{"formula": "the reaction cyclo[C(CC)CCHCHCHCH]* + O* → cyclo[C(CC)CCCHCHCH]* + OH* on Ru(10-15)", "xc": "harmonic transition-state theory on optB88-vdW//rev-vdW-DF2", "remark": "the same calculation in rev-vdW-DF2 missed its lab check on barriers", "log10(k_f/s⁻¹) at 200 °C, per site at unit coverages": -5.2, "log10(k_f/s⁻¹) at 300 °C, per site at unit coverages": -1.9, "log10(k_f/s⁻¹) at 400 °C, per site at unit coverages": 0.4, "log10 of the reverse rate constant in s⁻¹ at 300 °C, per site at unit coverages": 1.3}